DFT results

Formula & Method & Remark & Result \\
\hline
grain boundary diffusion of Au along the Σ5 (210)[001] symmetric tilt grain boundary in fcc Cu & PBEsol & the same calculation in r2SCAN missed its lab check & total activation energy for diffusion along [001] 1.34 eV; total activation energy for diffusion along [12̄0] 1.34 eV; minimum activation energy over directions, referenced to bulk diffusion -0.59 eV; difference between grain-boundary and bulk activation energies plus segregation energy (lowest-barrier direction) -1.17 eV \\
grain-boundary diffusion of H along the (112̄2)[11̄00] symmetric tilt boundary of hcp Ru & PBEsol & the same calculation in r2SCAN missed its lab check & total activation energy for diffusion along [11̄00] 0.71 eV; total activation energy for diffusion along [112̄3̄] 0.56 eV; minimum activation energy over directions, referenced to bulk diffusion -0.02 eV; difference between grain-boundary and bulk activation energies plus segregation energy (lowest-barrier direction) -0.15 eV \\